Simulation summary

We ran r2SCAN on the yttrium zirconium nitride YZr<sub>3</sub>N<sub>4</sub> (Cmmm) and found that its reflectance (450 nm) is 16 %, its reflectance (550 nm) is 89 %, its reflectance (633 nm) is 93 % and its reflectance (650 nm) is 93 %. When intermetallic YScAu<sub>6</sub> (Pmm2) is calculated with r2SCAN, the reflectance (450 nm) is 43 %, the reflectance (550 nm) is 53 %, the reflectance (633 nm) is 60 % and the reflectance (650 nm) is 61 %. We ran r2SCAN on Rh3CuIn2 (P4/mmm) and found that its reflectance (450 nm) is 52 %, its reflectance (550 nm) is 56 %, its reflectance (633 nm) is 56 % and its reflectance (650 nm) is 56 %. When the strontium palladium phosphide SrPd<sub>12</sub>P<sub>6</sub> (R-3m) is calculated with r2SCAN, the reflectance (450 nm) is 39 %, the reflectance (550 nm) is 42 %, the reflectance (633 nm) is 50 % and the reflectance (650 nm) is 51 %. We ran r2SCAN on TaRu2Pd (P4/mmm) and found that its reflectance (450 nm) is 64 %, its reflectance (550 nm) is 62 %, its reflectance (633 nm) is 61 % and its reflectance (650 nm) is 60 %. We ran r2SCAN on BaRu2In9 (P6/mmm) and found that its reflectance (450 nm) is 55 %, its reflectance (550 nm) is 59 %, its reflectance (633 nm) is 55 % and its reflectance (650 nm) is 55 %. We ran r2SCAN on the lanthanum palladium copper silicide La<sub>2</sub>Pd<sub>3</sub>CuSi<sub>4</sub> (P-4m2) and found that its reflectance (450 nm) is 43 %, its reflectance (550 nm) is 46 %, its reflectance (633 nm) is 50 % and its reflectance (650 nm) is 50 %. When intermetallic HfCrCo (Imma) is calculated with r2SCAN, the reflectance (450 nm) is 57 %, the reflectance (550 nm) is 58 %, the reflectance (633 nm) is 56 % and the reflectance (650 nm) is 56 %. When the titanium platinum silicide Ti<sub>2</sub>Pt<sub>8</sub>Si (Immm) is calculated with r2SCAN, the reflectance (450 nm) is 60 %, the reflectance (550 nm) is 59 %, the reflectance (633 nm) is 57 % and the reflectance (650 nm) is 57 %. When Ca3Pd7Ag2 (R-3m) is calculated with r2SCAN, the reflectance (450 nm) is 52 %, the reflectance (550 nm) is 60 %, the reflectance (633 nm) is 63 % and the reflectance (650 nm) is 63 %. When intermetallic YRhGa<sub>4</sub>Al (P4/mmm) is calculated with r2SCAN, the reflectance (450 nm) is 49 %, the reflectance (550 nm) is 58 %, the reflectance (633 nm) is 57 % and the reflectance (650 nm) is 56 %. When the calcium rhodium palladium phosphide CaRhPdP<sub>2</sub> (I-4m2) is calculated with r2SCAN, the reflectance (450 nm) is 43 %, the reflectance (550 nm) is 42 %, the reflectance (633 nm) is 51 % and the reflectance (650 nm) is 52 %. We ran r2SCAN on Ag2GaS3 (Imm2) and found that its reflectance (450 nm) is 16 %, its reflectance (550 nm) is 10 %, its reflectance (633 nm) is 11 % and its reflectance (650 nm) is 11 %. When the barium copper telluride BaCu<sub>3</sub>Te<sub>3</sub> (P6<sub>3</sub>/m) is calculated with r2SCAN+rVV10, the reflectance (450 nm) is 31 %, the reflectance (550 nm) is 24 %, the reflectance (633 nm) is 19 % and the reflectance (650 nm) is 17 %. When the scandium iridium silicide Sc<sub>4</sub>Ir<sub>7</sub>Si<sub>6</sub> (Im-3m) is calculated with r2SCAN, the reflectance (450 nm) is 50 %, the reflectance (550 nm) is 50 %, the reflectance (633 nm) is 46 % and the reflectance (650 nm) is 45 %. When intermetallic SrMgPt<sub>2</sub>Sn (I-4m2) is calculated with r2SCAN, the reflectance (450 nm) is 42 %, the reflectance (550 nm) is 52 %, the reflectance (633 nm) is 61 % and the reflectance (650 nm) is 62 %.